| Compound | Symmetry | Case | lab value | Theory | IP [eV] |
|---|---|---|---|---|---|
| BC8 silicon | - | (001) facet, 13.3 Å film, hydrogen-capped | - | DFT-LDA | 4.17 |
| SnS2 | I-42d | (110) surface, 13.6 Å film | SnS2 (P-3m1): ionisation energy 6.44 eV (single crystal, 300 K, slight surface contamination, possible band bending, XPS) | r2SCAN meta-GGA | 6.78 |